First-principles data

crystal	case	theory	remark	result
layered hexagonal GaN (layers constrained to be planar) with 25% of all cations replaced by Sc, exclusively in alternate basal planes	stress-free, Ga36Sc12N48 cell	DFT (r2SCAN)	-	lattice parameter a 3.430 Å; lattice parameter c 4.558 Å
rock salt AlN with Ca on 4.17% of the cation sites and O on 4.17% of the anion sites	stress-free, one quasi-random Al46Ca2N46O2 cell	DFT (r2SCAN)	not checked against measurements	lattice parameter a 4.078 Å